Simulation summary

We ran MACE-MPA-0 (machine-learned potential) on the (100) surface of MgMn2Ir (Ama2) (6.7 Å film) (remark: not the ground state) and found that its E_surf is 1.27 J m⁻².
When In (phase not stated) is measured, the mean surface energy is 0.674 J/m² (high temperature, printed temperature unit doubtful). We ran PET-OMat-S (machine-learned potential) on the (10-10) face of hexagonal indium (P6_3/mmc) (11.4 Å film) and found that its E_surf is 0.26 J m⁻².